DFT results

HSE06 on r2SCAN geometries run on amorphous InGaZnO₄ (a-InGaZnO₄), Zn atom (bonded to 4 O; 2.91 Å from the defect) at an O vacancy holding one H (charge -1; as H on metal; the missing O was bonded to 1 Ga and 2 Zn; nearest metals Zn at 1.9 Å, Ga at 2.0 Å, Zn at 2.1 Å, Ga at 2.6 Å and Zn at 2.9 Å) (remark: such values missed their lab check; a learned potential made the glass; metals trap two of the electrons, and in HSE06 such forms are almost never as stable as charge +1; includes a lasting rearrangement of the glass) finished: ⁶⁷Zn NQCC (C_Q) = -9.4 MHz
transition-state theory on r2SCAN+rVV10 run on amorphous SiO2 with 4.1 OH per nm², reaction WCl5 → WCl4* + Cl*, 1.45 nm² cell, gas at 10 Pa (remark: this method missed its lab check on sticking probabilities; one patch of a glass that a learned potential made; the slab has a lower form; with estimated vibrations) finished: log10 of the pre-exponential factor for the reaction from the adsorbed state in s⁻¹ at 250 °C = 13.6, log10 of the rate constant from the adsorbed state in s⁻¹ at 250 °C = -15.6
PBEsol run on tantalum nitride (Fm3̄m, cubic), randomly distributed O_N substitutional defects, 5.8 defects per 100 lattice sites, i.e. 12% of the N sublattice (remark: the perfect host distorts too; many defects may have changed form on relaxing; a cell changed shape, which a film might not allow; not fully relaxed) finished: DOS at E_F = 0.31 states/(eV atom)
r2SCAN+rVV10 run on bare Ru(0001), reaction C4H11OSi* + H2O → SiMe3(OMe) + OH* at a full inhibitor layer of methoxytrimethylsilane (bound by SiMe3(OMe) → SiC4H11O* + ½ H2; 2.5 per nm²), 1.57 nm² cell (remark: some of the layer's molecules broke further as it was packed) finished: d_TS(H–C) of the bond formed in the reaction = 1.37 angstrom, d_TS(O–H) of the bond cleaved in the reaction = 1.24 angstrom, smallest of the 3 scissile carbon–ruthenium bond distances at the transition state = 2.35 angstrom, longest of the 3 scissile C–Ru bond lengths in the TS geometry = 3.62 angstrom, d_TS(O–Ru) of the bond cleaved in the reaction = 2.83 angstrom, lower bound on ν_imag of the transition state = 1214 cm-1
r2SCAN+rVV10 run on isolated slab with 5 metal-atom layers built from bulk P21/c HfO₂ in the (111) orientation, biaxially strained by +1.5%, no adsorbates (remark: not checked against measurements) finished: longitudinal in-plane stress along the cell's 7.37 Å side in an equally strained bulk crystal (tension taken as positive) = 6.01 GPa, in-plane normal stress of the equally strained bulk transverse to the 7.37 Å lattice vector (positive in tension) = 4.15 GPa, magnitude of the in-plane shear stress along the 7.37 Å cell edge in the bulk crystal at the same strain = 0.72 GPa, surface stress along the 7.37 Å cell edge (tensile positive) = 4.51 N/m, surface stress f_⊥ (perpendicular to the 7.37 Å cell edge, positive for tension) = 2.32 N/m, shear surface stress along the 7.37 Å cell edge (absolute value) = 1.13 N/m
r2SCAN + defect scattering theory run on tantalum (Im3̄m, cubic), Be_{Ta} center finished: residual resistivity increase per at.% of defects, dilute limit = 5.15 μΩ cm per at.%
r2SCAN+rVV10//rev-vdW-DF2 run on N(ads) on Mo(110) predosed with B to 23.2 atoms per nm², slab area 1.12 × 10⁻¹⁴ cm² per cell (remark: the same calculation in rev-vdW-DF2 missed its lab check on clean surfaces) finished: E_f (vs. NH₃(g), H₂(g)) = -0.35 eV, adsorption energy relative to that on the clean surface (positive = destabilized) = 0.60 eV
PBEsol run on the 180° domain wall on (11-20) in wurtzite AlN, the armchair inversion boundary, at -2% biaxial strain across the polar axis (remark: not checked against measurements) finished: E_DW = 326.8 mJ/m², Peierls energy barrier for one-step translation of the whole domain wall = 345.5 mJ/m², domain-to-domain polarization change, ΔP = 287.4 μC cm⁻²
scalar-relativistic PBE0 run on an isolated pair of neutral Si and Ir atoms, lowest electronic state found, head-on collision, by centre-of-mass energy (remark: not checked against measurements; lacks spin-orbit coupling, which matters here) finished: r_min(E = 1 eV) = 1.616 angstrom, r_min(E = 3 eV) = 1.564 angstrom, r_min(E = 10 eV) = 1.444 angstrom, r_min(E = 30 eV) = 1.268 angstrom, r_min(E = 100 eV) = 1.032 angstrom, r_min(E = 300 eV) = 0.803 angstrom
r2SCAN+rVV10//rev-vdW-DF2 run on surface reaction Ta(CH₂)(CH₃)_ads → Ta(CH₃)_ads + CH₂_ads on TaSi₂(101̄2), Si termination (remark: this method puts whole depositions too far uphill; the surface itself rearranges) finished: reaction energy for separately adsorbed reactants and products = 0.14 eV
r2SCAN + Landauer transport run on (11 11 1̄)/(115) asymmetric tilt interface between two fcc Rh grains in the Σ3 misorientation about [11̄0] (remark: this method missed its lab check; may include another fault beside the boundary) finished: specific resistance (resistance × area) = 0.249 fΩ m², electron reflection coefficient R (mean), (11 11 1̄) side incidence = 36.1 %, electron reflection coefficient R (mean), (115) side incidence = 37.6 %, area-normalised Landauer conductance, G/A = 1.480 ×10¹⁵ S/m²
r2SCAN molecular dynamics run on clean Cu(111) surface, one impact of a neutral 25 eV Ar atom, normal incidence, aimed 0.1 Å from the topmost Cu atom, impact parameters 0.10 Å to top-layer Cu and 1.36 Å to Cu lying 2.1 Å below the top, slab temperature 0 K, depth measured from the topmost host atom (negative above it) (remark: one trajectory, not a mean) finished: kinetic energy of the projectile at t = 46.7 fs = 2.77 eV, kinetic energy of the projectile at t = 62.3 fs = 3.18 eV, kinetic energy of the projectile at t = 78.6 fs = 3.28 eV, kinetic energy of the projectile at t = 94.9 fs = 3.30 eV
r2SCAN with HSE06 band edges run on boron nitride (F4̄3m, cubic), Znᵢ center (remark: a lower state may be missing; the guest may have taken a host atom's site; a further charge may be stable) finished: lowest value of q among the stable charge states = -2 e
r2SCAN+rVV10 run on bare Si(100), with buckled dimers (p(2×2)), surface Si atom (bonded to 4 Si, and to Al of the adsorbate; 1.7 Å below the adsorbate-free surface's top heavy atom) beside intact adsorbed AlHMe2, coverage 0.85 per nm² (remark: at best metastable, as a reacted form is lower) finished: minimum Si–Si bond length = 2.36 angstrom, length of the longest silicon–silicon bond = 2.47 angstrom, length of the Si-Al bond to the adsorbed species = 2.42 angstrom
scalar-relativistic r2SCAN run on isolated neutral Sr–Rh atom pair, unrestricted formalism, lowest electronic state obtained finished: total spin squared ⟨S²⟩ at an interatomic distance of 0.7 Å = 0.75, total spin squared ⟨S²⟩ at an interatomic distance of 0.8 Å = 0.76, total spin squared ⟨S²⟩ at an interatomic distance of 0.9 Å = 0.76, total spin squared ⟨S²⟩ at an interatomic distance of 1 Å = 0.75, total spin squared ⟨S²⟩ at an interatomic distance of 1.1 Å = 0.75, total spin squared ⟨S²⟩ at an interatomic distance of 1.2 Å = 0.75
PBEsol on r2SCAN geometries run on AlSb (F-43m), slip by 1/2[1-10] on (111), in the shuffle set, with 10×10²⁰ free holes per cm³ (remark: not checked against measurements) finished: unstable stacking-fault energy, relaxed only along the normal = 750 mJ/m²